First-principles data

hexagonal ReTaS4 (space group #187) | PET-OMat-S (machine-learned potential) (remark: doubtful: it includes the strain energy of another functional's geometry) | formation energy per atom -0.66 eV/atom
tetragonal Cd3SnSe3Te (space group #99) | DFT-LDA | formation energy per atom -0.38 eV/atom
rhombohedral ScIn3O6 (space group #155) | DFT (PBEsol) (remark: doubtful: it includes the strain energy of another functional's geometry) | formation energy per atom -2.13 eV/atom
tetragonal CdSnPbS3 (space group #107) | PET-OMAD-S (machine-learned potential) | formation energy per atom -0.50 eV/atom
monoclinic Sn2W2S5Se3 (space group #8) | PET-OMat-S (machine-learned potential) (remark: doubtful: it includes the strain energy of another functional's geometry) | formation energy per atom -0.33 eV/atom
Ba2GdSbO6 (space group Fm-3m) | r2SCAN meta-GGA (remark: doubtful: it includes the strain energy of another functional's geometry) | formation energy per atom -2.94 eV/atom
monoclinic Cu5In3O4 (space group #6) | DFT (PBE) | formation energy per atom -0.43 eV/atom
cubic Mn4Ni3MgO12 (space group #204) | PBE+U | formation energy per atom -1.65 eV/atom
tetragonal SnPbO3 (space group #127) | DFT (PBE) | formation energy per atom -1.38 eV/atom
In2AlP3 (space group P3m1) | DFT (PBEsol) | formation energy per atom -0.31 eV/atom
orthorhombic Sc3In2N5 (space group #71) | PET-OMAD-S (machine-learned potential) | formation energy per atom -1.16 eV/atom
orthorhombic Ag3InO2 (space group #51) | LAK (remark: doubtful: it includes the strain energy of another functional's geometry) | formation energy per atom -0.40 eV/atom